{"compound": "C2H5SbO2", "space_group": "P1", "system": "at 4 GPa", "method": "PBEsol+D3(BJ)-ATM+SOC", "cell volume per atom [Å³/atom]": 9.5}